{"formula": "MnPt3Sb8", "sg": "R-3", "case": "(0001) surface, 3.7 Å film", "xc": "r²SCAN", "remark": "not the ground state; doubtful", "electronic density of states near the Fermi level (within about 0.2 eV) [states/eV per atom]": 0.387}
{"formula": "Al4P2AsSb", "sg": "P3m1", "case": "(11-20) surface, 8.0 Å film", "xc": "PBEsol", "ionization potential [eV]": 5.22}
{"formula": "Ti4VGe3", "sg": "I4/mcm", "case": "(101) surface, 6.6 Å film", "xc": "PBEsol", "surface energy per unit area [J m-2]": 2.12}
{"formula": "Cd5ZnS5Te", "sg": "P3m1", "case": "substitutional Ag on the Cd site (site 3 of 5), site fraction 1/20", "xc": "PBEsol", "remark": "doubtful: the moment doesn't fit the electron count, so bands are partly filled on this k-mesh", "total magnetic moment per cell [Bohr magnetons]": 0.531, "maximum spin magnetic moment on a single atom [Bohr magnetons]": 0.050}
{"formula": "ScTiCu4Al2", "sg": "P4/mmm", "case": "Si substituting for Al (14-fold site), 1 in 8", "xc": "LDA", "electronic density of states near the Fermi level (within about 0.4 eV) [states/eV per atom]": 0.318}
{"formula": "MgO8Cl2", "sg": "P21/c", "case": "S substituting for O (site 4 of 4), 1 in 32", "xc": "SevenNet-0 (machine-learned potential)", "substitution energy E_sub [eV]": 1.88}
{"formula": "LaC8(10-10) surface", "sg": "P6/mmm", "case": "film 8.6 angstroms in thickness", "xc": "HSE06", "workfunction [eV]": 1.54}
{"formula": "HfTi2Ni2Si3", "sg": "Pm", "case": "neutral antisite Hf on the Ni sublattice (3-fold site), 32-atom cell, chemical potentials of the pure elements", "xc": "WC", "remark": "doubtful: it includes the strain energy of another functional's geometry", "E_f [eV]": 0.87}
{"formula": "LaRh2CoB", "sg": "P4/mmm", "case": "neutral Rh vacancy, 30-atom cell, chemical potentials of the pure elements", "xc": "HSE06", "remark": "doubtful: it includes the strain energy of another functional's geometry", "E_f [eV]": 1.26}
{"formula": "PdNb2S6", "sg": "C2/m", "xc": "rVV10", "ΔEf [eV per atom]": -0.94}
{"formula": "Ag4TeO4S", "sg": "P213", "case": "Pb substituting for Ag (3-fold site), 1 in 16", "xc": "AM05", "remark": "doubtful: it includes the strain energy of another functional's geometry", "substitution energy E_sub [eV]": -0.35}
{"formula": "MgZr(110) surface", "sg": "P4/nmm", "case": "film 10.8 angstroms in thickness", "xc": "vdW-DF3-opt1", "calculated band gap [eV]": 0.00}